DFT results

Formula  Symmetry  Case  Theory  Remark  Result
VCo2Si3  R3m  (11-20) slab, thickness t = 5.6 Å  HSE06 hybrid DFT  -  DOS near E_F (about ±0.2 eV) 0.434 states/eV per atom
Hf2Ta2C3  R3m  (11-20) surface, 8.0 Å film  BEEF-vdW  doubtful: it includes the strain energy of another functional's geometry  E_surf 3.21 J m⁻²
ordered Cs0.5Rb0.5SbS2  C2  (1 0 0) slab, thickness t = 15.8 Å  r2SCAN meta-GGA  -  electron affinity (EA) 2.18 eV
Co2NiAl3  P3m1  V_Al⁰ defect (next to 6 Al, 3 Co and 3 Ni), 54 atoms per supercell  r2SCAN meta-GGA  -  average outward breathing displacement of the defect's nearest neighbours -0.024 Å; max. displacement of host atoms 0.066 Å
Pd6Ga6AlCd2  R-3  -  MACE-MPA-0 (machine-learned potential)  -  atomic volume 17.7 Å³/atom
KAsF6  C2/m  (0 0 1) slab, thickness t = 16.8 Å  HSE06 hybrid DFT  -  valence band maximum below the vacuum level 11.32 eV
GaO  Immm  (010) surface, 4.0 Å film  DFT (PBEsol)  -  calculated band gap 2.60 eV
CsGaBr4  Pnma  (1 0 0) slab, thickness t = 12.2 Å  TASK  -  valence band maximum below the vacuum level 7.32 eV
ordered LiBa0.5Sr0.5Sb  P-3m1  (11-20) slab, thickness t = 12.1 Å  HISS  -  electron affinity (EA) 2.26 eV
Ti2Mo2SSe7  P3m1  neutral Ti vacancy (site 1 of 2), 36-atom cell, from the pure elements  PET-OMAD-S (machine-learned potential)  doubtful: it includes the strain energy of another functional's geometry  energy of formation 4.17 eV
Ta8Nb5  P-1  Nb_Ta⁰ defect (site 4 of 4), Ta-rich case, periodic cell with 26 atoms  r2SCAN+D3(BJ)  doubtful: it includes the strain energy of another functional's geometry  energy of formation -0.01 eV
TiCoSi  P21/m  (010) surface, 3.6 Å film  r2SCAN meta-GGA  doubtful  DOS near E_F (about ±0.2 eV) 0.617 states/eV per atom; spin polarization near E_F 3.60 %; largest atomic spin magnetic moment 0.773 μ_B
NbVMo6  P4/mmm  W_Mo defect (site 2 of 3), 1-in-24 replacement  HSE06 hybrid DFT  -  substitution energy -0.07 eV
CaMg5Cu2  Immm  -  r2SCAN-L  doubtful: it includes the strain energy of another functional's geometry  formation energy per atom -0.07 eV/atom
Fe4Pt5Ni  P4/mmm  (110) surface, 7.6 Å film  DFT (PBEsol)  -  DOS near E_F (about ±0.2 eV) 1.194 states/eV per atom; spin polarization near E_F -48.95 %; largest atomic spin magnetic moment 3.157 μ_B
TiVW  P4/nmm  (1 0 0) slab, thickness t = 10.8 Å  DFT (PBEsol)  -  DOS near E_F (about ±0.2 eV) 1.276 states/eV per atom
Hf2ZrS4Se2  C2  two-dimensional (2D) nanosheet, 2 monolayers  DFT-LDA  -  valence band maximum below the vacuum level 6.24 eV
Zr4AsSe3S2  C2/m  -  DFT-LDA  -  calculated band gap 0.00 eV
CdZn5Te6  P3m1  V_Zn⁰ defect (site 5 of 5), pure-element reservoirs, 36-atom supercell  PET-OMat-S (machine-learned potential)  -  energy of formation 2.12 eV
TiIrSi  P-6m2  -  DFT (PBEsol)  -  atomic volume 14.1 Å³/atom
RbNbCl6  R-3  -  DFT-LDA  doubtful  hole effective mass (harmonic mean over directions) 1.048 m_e
ordered K2CuAs0.5Sb0.5  Amm2  -  PET-OMat-S (machine-learned potential)  -  formation energy per atom -0.34 eV/atom
ordered BaSe0.8Te0.2  Immm  -  DFT (PBEsol)  -  atomic volume 36.7 Å³/atom
Y2Sn3Sb  I41/amd  In_Sn defect (12-fold site), 1-in-12 replacement  OFR2  -  DOS near E_F (about ±0.4 eV) 0.403 states/eV per atom
Ag4Zn2Al  Cmmm  -  HSE06 hybrid DFT  doubtful  DOS near E_F (about ±0.4 eV) 0.230 states/eV per atom
LuPb2  I4/mmm  (1 0 0) slab, thickness t = 9.6 Å  DFT (PBEsol)  -  DOS near E_F (about ±0.2 eV) 0.951 states/eV per atom
Au2Cu  I4/mmm  (0 0 1) slab, thickness t = 11.0 Å  DFT (PBEsol)  -  E_surf 0.99 J m⁻²
In2B2PAs3  Cm  (010) surface, 3.7 Å film  HSE12s  -  valence band maximum below the vacuum level 5.70 eV
La2Pd5P2  P4/mmm  P_i⁰ defect, 36 atoms per supercell  r2SCAN meta-GGA  -  max. displacement of host atoms 1.053 Å
CoPdPt2Cu10  Pm  -  DFT-LDA  -  DOS near E_F (about ±0.4 eV) 0.492 states/eV per atom; spin polarization near E_F -30.01 %; largest atomic spin magnetic moment 1.476 μ_B
Fe6CoGe  R-3m  neutral B interstitial, 32-atom cell  r2SCAN meta-GGA  -  DOS near E_F (about ±0.4 eV) 0.507 states/eV per atom; spin polarization near E_F -33.64 %; total spin magnetic moment of the cell 69.03 μ_B; largest atomic spin magnetic moment 2.914 μ_B
Ga4PAs2Sb  P3m1  -  DFT-LDA  -  calculated gap between the highest occupied and lowest unoccupied levels 0.000 eV